Calculated properties

Compound  Case  Method  Remark  Thermochemical threshold at 0 K [eV]
reaction NbF$_{2}$Cl$_{3}$(g) + e⁻ → NbFCl$_{3}$⁺(g) + F(g) + 2e⁻  -  r²SCAN-D4//ωB97X-D3(BJ)  not checked against measurements  12.68
dissociative electron ionisation of an isolated ReOBr molecule giving neutral ReO, Br⁺ and 2 outgoing electrons  -  ωB97M-V//ωB97X-D3(BJ)  not checked against measurements; a ground state's spin is unsure; lacks the spin-orbit correction  15.76
gas-phase dissociative electron attachment e⁻ + Mo(MeCp)(CO)2(NO) → Mo(MeCp)(CO)2 + NO⁻  -  r²SCAN-D4//ωB97X-D3(BJ)  not checked against measurements  3.49
the gas-phase dissociative electron attachment e⁻ + Sb(SiH3)2 → Sb(SiH3)⁻ + SiH3  -  CCSD(T)//ωB97X-D3(BJ)  not checked against measurements  0.64
gas-phase dissociative ionization e⁻ + V(vinyl)Cl3 → V(vinyl)Cl2 + Cl⁺ + 2 e⁻  -  CCSD(T)//ωB97X-D3(BJ)  not checked against measurements; some of this molecule's thresholds have a large triples correction  16.27
dissociative electron ionisation of an isolated NbBr$_{5}$ molecule giving neutral NbBr$_{4}$, Br⁺ and 2 outgoing electrons  -  ωB97M-V//ωB97X-D3(BJ)  not checked against measurements; far from the other functionals  13.59
the gas-phase dissociative ionization e⁻ + nPrNH2 → C2H5 + CH2NH2⁺ + 2 e⁻  parent molecule: propylamine  ωB97M-V//ωB97X-D3(BJ)  -  9.64
dissociative electron attachment to gas-phase SiHClI$_{2}$ yielding SiHI$_{2}$⁻ + Cl  -  r²SCAN-D4//ωB97X-D3(BJ)  not checked against measurements  1.75
CF$_{3}$CFBr + F⁻ channel of DEA to gaseous C$_{2}$F$_{5}$Br  parent molecule: bromopentafluoroethane  CCSD(T)//ωB97X-D3(BJ)  not checked against measurements  1.60
the gas-phase dissociative ionization e⁻ + YCl2(NCO) → YCl(NCO) + Cl⁺ + 2 e⁻  -  r²SCAN-D4//ωB97X-D3(BJ)  not checked against measurements  18.34
the gas-phase ion-pair formation e⁻ + AgI → Ag⁺ + I⁻ + e⁻  -  r²SCAN-D4//ωB97X-D3(BJ)  not checked against measurements  7.21
gas-phase ion-pair dissociation e⁻ + AsFCl → AsF⁺ + Cl⁻ + e⁻  -  r²SCAN-D4//ωB97X-D3(BJ)  not checked against measurements  9.30
gas-phase ion-pair formation e⁻ + IO → O⁻ + I⁺ + e⁻  -  B2GP-PLYP-D3(BJ)//ωB97X-D3(BJ)  not checked against measurements  10.93
gas-phase dissociative ionization e⁻ + SnMe2(NMe2) → SnMe(NMe2)⁺ + CH3 + 2 e⁻  -  ωB97M-V//ωB97X-D3(BJ)  not checked against measurements  8.73
gas-phase ion-pair formation e⁻ + Nb(NtBu)Br3 → Nb(NtBu)Br2⁺ + Br⁻ + e⁻  -  r²SCAN-D4//ωB97X-D3(BJ)  not checked against measurements  8.09
gas-phase dissociative ionization e⁻ + NiCl2(py) → NiCl(py) + Cl⁺ + 2 e⁻  py: pyridine  PBE0-D3(BJ)//ωB97X-D3(BJ)  not checked against measurements  16.39
the gas-phase dissociative ionization e⁻ + PbMe2 → PbMe + CH3⁺ + 2 e⁻  -  CCSD(T)//ωB97X-D3(BJ)  not checked against measurements  11.69
the gas-phase ion-pair formation e⁻ + C6F14 → CF3CF2CFCF2CF2CF3⁺ (rearranged) + F⁻ + e⁻  parent molecule: perfluorohexane  r²SCAN-D4//ωB97X-D3(BJ)  not checked against measurements  10.67
reaction POCl(g) + e⁻ → PCl⁺(g) + O(g) + 2e⁻  -  r²SCAN-D4//ωB97X-D3(BJ)  not checked against measurements  15.73
gas-phase dissociative ionization e⁻ + ZnMe(CH2Ph) → ZnMe⁺ + CH2Ph + 2 e⁻  -  ωB97M-V//ωB97X-D3(BJ)  not checked against measurements  9.88
gas-phase dissociative ionization e⁻ + LaCp3 → LaCp2⁺ + Cp + 2 e⁻  -  B2GP-PLYP-D3(BJ)//ωB97X-D3(BJ)  not checked against measurements  9.02
dissociative electron ionisation of an isolated TiCl$_{3}$(NSi$_{2}$H$_{6}$) molecule giving neutral TiCl$_{2}$(NSi$_{2}$H$_{6}$), Cl⁺ and 2 outgoing electrons  -  r²SCAN-D4//ωB97X-D3(BJ)  not checked against measurements  17.36
gas-phase ion-pair formation e⁻ + BCl2(SMe) → BCl(SMe)⁺ + Cl⁻ + e⁻  -  PBE0-D3(BJ)//ωB97X-D3(BJ)  not checked against measurements  8.43
gas-phase ion-pair formation e⁻ + GeMe3(OiPr) → GeMe2(OiPr)⁺ + CH3⁻ + e⁻  -  ωB97M-V//ωB97X-D3(BJ)  not checked against measurements  9.51